CH3_Se defect in free-standing single-layer 2H-WSe2 by r²SCAN+rVV10 -> most stable charge with Fermi level in mid gap 1 e
substitutional W at the S site in a freestanding 2H-WS2 monolayer under a tensile biaxial strain of 2% by rev-vdW-DF2 -> most stable charge with Fermi level in mid gap 0.00 e